First-principles data

## bare a-InGaZnO₄ surface, one impact of a neutral 15 eV Ar atom, incident along the normal, aimed at a point 0.1 Å from the middle of the widest gap between the top atoms, on a line that passes 1.13 Å from O 1.8 Å below the top and 1.83 Å from Zn 2.4 Å below the top, slab at 0 K, depths below the host's highest atom, negative above it
r²SCAN molecular dynamics results
remark: the total energy wasn't well conserved; one trajectory, not a mean; a learned potential made the glass
E_k(slab) after 1.3 fs: 0.00 eV
E_k(slab) after 8.9 fs: 0.00 eV
E_k(slab) after 16.7 fs: 0.07 eV
E_k(slab) after 25.1 fs: 1.44 eV
E_k(slab) after 34.9 fs: 4.38 eV
E_k(slab) after 46.1 fs: 4.16 eV

## Si(100)-(2×1):H with one H per dimer Si atom, one impact of a neutral 50 eV Ar atom, incident along the normal, on a line that passes 0.35 Å from H 1.4 Å above the top and 0.28 Å from Si at the top, slab at 0 K, depths below the host's highest atom, negative above it
r²SCAN molecular dynamics results
remark: one trajectory, not a mean
E_k(slab) after 352.8 fs: 10.65 eV
E_k(slab) after 436.4 fs: 6.29 eV

## hydroxylated monoclinic-HfO₂(001) slab with 7.6 nm⁻² bridging OH, one impact of a neutral 25 eV Ar atom, incident along the normal, aimed at a point 0.1 Å from the highest Hf atom, on a line that passes 1.83 Å from O at the top and 1.78 Å from O 0.3 Å below the top, slab at 0 K, depths below the host's highest atom, negative above it
r²SCAN molecular dynamics results
remark: one trajectory, not a mean
E_k(slab) after 1.2 fs: 0.00 eV
E_k(slab) after 7.1 fs: 0.00 eV
E_k(slab) after 13 fs: 0.00 eV
E_k(slab) after 18.9 fs: 0.08 eV
E_k(slab) after 26.3 fs: 1.03 eV
E_k(slab) after 30.5 fs: 3.40 eV

## rearranged form of amorphous Al2O3 with F, one impact of a neutral 35 eV Ar atom, incident along the normal, aimed at a point 0.1 Å from the highest Al atom, on a line that passes 0.84 Å from F 1.3 Å above the top and 0.10 Å from Al at the top, slab at 0 K, depths below the host's highest atom, negative above it
r²SCAN molecular dynamics results
remark: one trajectory, not a mean; a learned potential made the glass
E_k(slab) after 31.2 fs: 18.71 eV
E_k(slab) after 46.4 fs: 21.50 eV
E_k(slab) after 66.8 fs: 16.88 eV
E_k(slab) after 93.5 fs: 14.97 eV
E_k(slab) after 118.8 fs: 15.58 eV
E_k(slab) after 142.5 fs: 14.35 eV

## free monolayer of h-BN, one impact of a neutral 50 eV Ar atom, incident at 75° from the normal, on a line that passes 1.75 Å from N at the top and 1.78 Å from B at the top, slab at 0 K, depths below the host's highest atom, negative above it
r²SCAN molecular dynamics results
remark: one trajectory, not a mean
E_k(slab) after 0.8 fs: 0.00 eV
E_k(slab) after 5 fs: 0.00 eV
E_k(slab) after 9.2 fs: 0.00 eV
E_k(slab) after 13.4 fs: 0.00 eV
E_k(slab) after 17.6 fs: 0.00 eV
E_k(slab) after 21.8 fs: 0.01 eV

## α-quartz SiO₂(0001) (9.7 geminal silanols per nm²) with 6.3 OH per nm² replaced by F, one impact of a neutral 25 eV Ar atom, incident along the normal, aimed at a point 0.1 Å from the highest Si atom, on a line that passes 1.10 Å from F 0.1 Å above the top and 1.50 Å from O 0.4 Å below the top, slab at 0 K, depths below the host's highest atom, negative above it
r²SCAN molecular dynamics results
remark: the total energy wasn't well conserved; one trajectory, not a mean
E_k(slab) after 81.1 fs: 9.36 eV
E_k(slab) after 108.1 fs: 9.90 eV
E_k(slab) after 135 fs: 10.53 eV
E_k(slab) after 160.3 fs: 9.67 eV
E_k(slab) after 186.3 fs: 8.81 eV
E_k(slab) after 226.7 fs: 8.76 eV

## rearranged a-Si₃N₄ slab with NH₂ and NH species, one impact of a neutral 25 eV O atom, incident along the normal, on a line that passes 1.12 Å from N 4.2 Å below the top and 0.41 Å from Si 5.2 Å below the top, slab at 0 K, depths below the host's highest atom, negative above it
r²SCAN molecular dynamics results
remark: one trajectory, not a mean; a learned potential made the glass
E_k(slab) after 245.6 fs: 6.25 eV

## clean TiN(100), one impact of a neutral 50 eV Ar atom, incident along the normal, aimed at a point 0.1 Å from the highest Ti atom, on a line that passes 0.10 Å from Ti 0.2 Å below the top and 0.10 Å from N 2.2 Å below the top, slab at 0 K, depths below the host's highest atom, negative above it
r²SCAN molecular dynamics results
remark: one trajectory, not a mean
E_k(slab) after 0.8 fs: 0.00 eV
E_k(slab) after 5 fs: 0.00 eV
E_k(slab) after 9.2 fs: 0.00 eV
E_k(slab) after 13.4 fs: 0.00 eV
E_k(slab) after 17.7 fs: 0.25 eV
E_k(slab) after 21.9 fs: 10.30 eV

## monolayer graphene in vacuum, one impact of a neutral 50 eV Ar atom, incident at 75° from the normal, on a line that passes 1.77 Å from C at the top and 1.39 Å from C at the top, slab at 0 K, depths below the host's highest atom, negative above it
r²SCAN molecular dynamics results
remark: one trajectory, not a mean
E_k(slab) after 0.8 fs: 0.00 eV
E_k(slab) after 5 fs: 0.00 eV
E_k(slab) after 9.2 fs: 0.00 eV
E_k(slab) after 13.4 fs: 0.00 eV
E_k(slab) after 17.6 fs: 0.00 eV
E_k(slab) after 21.8 fs: 0.01 eV

## bare (111) face of Cu, one impact of a neutral 50 eV Ar atom, incident at 75° from the normal, on a line that passes 1.76 Å from Cu at the top and 1.16 Å from Cu at the top, slab at 0 K, depths below the host's highest atom, negative above it
r²SCAN molecular dynamics results
remark: one trajectory, not a mean
E_k(slab) after 0.8 fs: 0.00 eV
E_k(slab) after 5 fs: 0.00 eV
E_k(slab) after 9.2 fs: 0.00 eV
E_k(slab) after 13.4 fs: 0.00 eV
E_k(slab) after 17.6 fs: 0.00 eV
E_k(slab) after 21.8 fs: 0.00 eV

## bare (110) face of Mo, one impact of a neutral 50 eV Ar atom, incident along the normal, aimed at a point 0.1 Å from the middle of the widest gap between the top atoms, on a line that passes 1.56 Å from Mo at the top and 1.72 Å from Mo at the top, slab at 0 K, depths below the host's highest atom, negative above it
r²SCAN molecular dynamics results
remark: one trajectory, not a mean
E_k(slab) after 27.9 fs: 4.76 eV
E_k(slab) after 34.1 fs: 11.12 eV
E_k(slab) after 38.5 fs: 18.32 eV
E_k(slab) after 66.8 fs: 23.07 eV
E_k(slab) after 123.9 fs: 11.53 eV
E_k(slab) after 158.3 fs: 9.53 eV

## GaN(0001), with three Cl for every four top Ga atoms, one impact of a neutral 50 eV Ar atom, incident along the normal, aimed at a point 0.1 Å from the highest atom, which is Cl, on a line that passes 0.13 Å from Cl 2.1 Å above the top and 0.40 Å from Ga at the top, slab at 0 K, depths below the host's highest atom, negative above it
r²SCAN molecular dynamics results
remark: one trajectory, not a mean
E_k(slab) after 453.4 fs: 14.21 eV

## clean MgO(100), one impact of a neutral 25 eV Ar atom, incident along the normal, aimed at a point 0.1 Å from the highest atom, which is O, on a line that passes 0.09 Å from O at the top and 0.10 Å from Mg 2.1 Å below the top, slab at 0 K, depths below the host's highest atom, negative above it
r²SCAN molecular dynamics results
remark: the total energy wasn't well conserved; one trajectory, not a mean
E_k(slab) after 1.2 fs: 0.00 eV
E_k(slab) after 7.1 fs: 0.00 eV
E_k(slab) after 13.1 fs: 0.03 eV
E_k(slab) after 19.4 fs: 1.36 eV
E_k(slab) after 22.4 fs: 4.15 eV
E_k(slab) after 30 fs: 6.08 eV